MACE-MPA-0 (machine-learned potential) run on Hf2NiAl3 (R-3m, #166) finished: ΔH_f = -0.54 eV per atom
PBEsol run on Y3CuZn2Al3 (P-62m, #189) finished: ΔH_f = -0.50 eV per atom
MACE-MPA-0+D3(BJ) (machine-learned potential) run on ordered LiZnAs0.25P0.75 (Cm, #8) finished: ΔH_f = -0.54 eV per atom
r2SCAN+D3(BJ) run on gallium(II) selenide (P6_3/mmc, #194), atoms initially in the NiAs-type arrangement finished: ΔH_f = -0.38 eV per atom [experiment: GaSe (phase not stated): formation enthalpy -35 kcal/mol (298 K, combustion calorimetry)]